Calculations on Li2SnGeSe3S (space group Cm) (-0.8% biaxial strain in the (100) plane) with SevenNet-0 (machine-learned potential) yield a total energy per atom referenced to zero strain of 0.473 meV/atom and an average in-plane normal stress (+ tensile, − compressive) of -0.399 GPa.
Calculations on BaPtZn (space group P63/mmc, no. 194) (uniaxial strain ε = +1% along [11-20]) with PET-OMat-S (machine-learned potential) yield a total energy per atom referenced to zero strain of 0.305 meV/atom and a uniaxial stress (tension positive) of 0.369 GPa.
Calculations on NaRa2O6Br (space group Fm-3m, no. 225) (-0.5% isotropic strain within the (001) plane) with r2SCAN yield a total energy per atom referenced to zero strain of 0.348 meV/atom and an average in-plane normal stress (+ tensile, − compressive) of -0.765 GPa.
With HSEsol, we obtain for GeSi6C (space group R3m) (+1.6% uniaxial strain along [1-100]) a total energy per atom referenced to zero strain of 2.375 meV/atom and a uniaxial stress (tension positive) of 2.697 GPa.
With LDA, we obtain for Zr3S2Se4 (space group P-3m1, no. 164) (+2% equibiaxial strain in (0001), other strain components zero) a total energy per atom referenced to zero strain of 8.703 meV/atom and an average in-plane normal stress (+ tensile, − compressive) of 2.935 GPa.
With SG4, we obtain for Zn5S2Se2Te (space group R3m) (+3% biaxial strain in the (10-10) plane, other dimensions held) a total energy per atom referenced to zero strain of 16.81 meV/atom and an average in-plane normal stress (+ tensile, − compressive) of 3.985 GPa.
Calculations on In2Al2N3P (space group Cm) (+1.5% uniaxial strain along [001]) with BEEF-vdW yield a total energy per atom referenced to zero strain of 1.661 meV/atom and a uniaxial stress (tension positive) of 2.359 GPa.
Calculations on TiIrZnAl (space group F-43m, no. 216) (uniaxial strain ε = -3% along [111]) with PET-OMat-S (machine-learned potential) yield a total energy per atom referenced to zero strain of 12.00 meV/atom and a uniaxial stress (tension positive) of -9.137 GPa.
With r2SCAN, we obtain for MgO (space group Fm-3m, no. 225) (uniaxial strain ε = +0.75% along [111]) a total energy per atom referenced to zero strain of 0.519 meV/atom and a uniaxial stress (tension positive) of 2.735 GPa.
Calculations on Be2SeTe (space group I-42d) (+1.5% biaxial strain in the (100) plane) with MACE-MPA-0+D3(BJ) (machine-learned potential) yield a total energy per atom referenced to zero strain of 3.147 meV/atom and an average in-plane normal stress (+ tensile, − compressive) of 1.690 GPa.
With PET-OMat-S (machine-learned potential), we obtain for NaCl-type HfC (uniaxial strain ε = +1.5% along [110]) a total energy per atom referenced to zero strain of 3.313 meV/atom and a uniaxial stress (tension positive) of 5.710 GPa.
Calculations on CsHO (space group Cmc21) (-3% biaxial strain in the (001) plane) with MACE-MPA-0 (machine-learned potential) yield a total energy per atom referenced to zero strain of 1.753 meV/atom and an average in-plane normal stress (+ tensile, − compressive) of -0.485 GPa.
Calculations on VFeSb (space group P63/mmc, no. 194) (uniaxial [1-100] strain of +3%, laterally clamped) with SevenNet-0 (machine-learned potential) (remark: doubtful: the cells may differ in a second way, such as a distortion that only some of them made, so their differences needn't come from the stated change) yield a total energy per atom referenced to zero strain of -5.575 meV/atom and a uniaxial stress (tension positive) of -1.332 GPa.
With MACE-MPA-0 (machine-learned potential), we obtain for Na2LaO6I (space group R-3, no. 148) (+2% isotropic strain within the (11-20) plane) a total energy per atom referenced to zero strain of 5.031 meV/atom and an average in-plane normal stress (+ tensile, − compressive) of 2.741 GPa.
Calculations on K2Ba2BiSb (space group P-4m2, no. 115) (-2.25% equibiaxial strain in (100), other strain components zero) with PBEsol yield a total energy per atom referenced to zero strain of 6.948 meV/atom and an average in-plane normal stress (+ tensile, − compressive) of -1.127 GPa.
Calculations on KPtO6I (space group P312) (-0.75% biaxial strain in the (11-20) plane) with r2SCAN yield a total energy per atom referenced to zero strain of 0.547 meV/atom and an average in-plane normal stress (+ tensile, − compressive) of -0.755 GPa.
Calculations on Ruddlesden-Popper Sr2TiO4 (space group I4/mmm) (+1.5% shear strain between [001] and [110]) with r2SCAN yield a total energy per atom referenced to zero strain of 0.701 meV/atom and a shearing stress (τ) of 1.090 GPa.
Calculations on zhangpeishanite (BaFCl) (sheared by +3.6% between the [001] and [110] axes) with r2SCAN+D4 yield a total energy per atom referenced to zero strain of 2.030 meV/atom and a shearing stress (τ) of 0.780 GPa.
Calculations on Ag2CdSiS4 (space group Pmn21, no. 31) (+2.4% isotropic strain within the (010) plane) with PBEsol yield a total energy per atom referenced to zero strain of 6.286 meV/atom and an average in-plane normal stress (+ tensile, − compressive) of 1.985 GPa.
With LDA, we obtain for Na2PtSe2 (space group Cmc21, no. 36) (uniaxial strain ε = +1.2% along [010]) a total energy per atom referenced to zero strain of 0.416 meV/atom and a uniaxial stress (tension positive) of 0.506 GPa.
With LDA, we obtain for ordered Al0.25In0.75P0.75Sb0.25 (space group Pm, no. 6) (uniaxial strain ε = -2.4% along [100]) a total energy per atom referenced to zero strain of 2.628 meV/atom and a uniaxial stress (tension positive) of -1.336 GPa.
Calculations on Cu2CdSnS2Se2 (space group C2) (+1.5% biaxial strain in the (001) plane) with r2SCAN+rVV10 yield a total energy per atom referenced to zero strain of 2.621 meV/atom and an average in-plane normal stress (+ tensile, − compressive) of 1.244 GPa.
Calculations on NbGaF6 (space group P312) (-0.8% biaxial strain in the (0001) plane) with SevenNet-0 (machine-learned potential) (remark: doubtful: it relaxed to a cell whose proportions differ from the given one's by over 8%) yield a total energy per atom referenced to zero strain of -0.008 meV/atom and an average in-plane normal stress (+ tensile, − compressive) of 0.001 GPa.
Calculations on Cu2ScAlSe4 (space group I-42m, no. 121) (+0.5% isotropic strain within the (001) plane) with PBEsol yield a total energy per atom referenced to zero strain of 0.238 meV/atom and an average in-plane normal stress (+ tensile, − compressive) of 0.340 GPa.
Calculations on SnSi3 (space group Pmmn) (-2.25% biaxial strain in the (010) plane) with LDA yield a total energy per atom referenced to zero strain of 12.05 meV/atom and an average in-plane normal stress (+ tensile, − compressive) of -3.573 GPa.
With AM05, we obtain for B3N2P (space group Imm2, no. 44) (+3.6% isotropic strain within the (100) plane) a total energy per atom referenced to zero strain of 42.15 meV/atom and an average in-plane normal stress (+ tensile, − compressive) of 23.29 GPa.
With SevenNet-l3i5 (machine-learned potential), we obtain for MnCo2Sn (space group Fm-3m) (+3% uniaxial strain along [110], other dimensions held) a total energy per atom referenced to zero strain of 9.071 meV/atom and a uniaxial stress (tension positive) of 6.973 GPa.
Calculations on Cu2HgSiSeTe3 (space group Cm, no. 8) (uniaxial strain ε = -3.6% along [100]) with AM05 yield a total energy per atom referenced to zero strain of 6.635 meV/atom and a uniaxial stress (tension positive) of -2.187 GPa.
Calculations on zinc-blende InN (-1.6% isotropic strain within the (001) plane) with PET-OMat-S+D3(BJ) (machine-learned potential) yield a total energy per atom referenced to zero strain of 3.694 meV/atom and an average in-plane normal stress (+ tensile, − compressive) of -2.378 GPa.
With PBEsol, we obtain for K2PbSTe (space group P21/m, no. 11) (sheared by +1.2% between the [100] and [010] axes) a total energy per atom referenced to zero strain of 0.058 meV/atom and a shearing stress (τ) of 0.041 GPa.
With r2SCAN+D3(BJ)-ATM+SOC, we obtain for GeTiO4 (space group Cc, no. 9) (+2% equibiaxial strain in (100), other strain components zero) a total energy per atom referenced to zero strain of 0.851 meV/atom and an average in-plane normal stress (+ tensile, − compressive) of 0.335 GPa.
With PBEsol, we obtain for Tl2BaSn2Te4 (space group C2/m, no. 12) (uniaxial strain ε = -3% along [010]) a total energy per atom referenced to zero strain of 3.996 meV/atom and a uniaxial stress (tension positive) of -1.259 GPa.